First-principles data

According to r2SCAN, Cs6Mn2O5 in P4_2/mnm has a maximum site-projected spin moment of 4.250 Bohr magnetons.